Formula, Space group, Functional, Remark, E_form [eV per atom]
calcium magnesium titanium oxide (CaMgTi4O8), Amm2, SOGGA11, -, -2.47
ScZr4, I4/m, rev-vdW-DF2, doubtful: it includes the strain energy of another functional's geometry, 0.03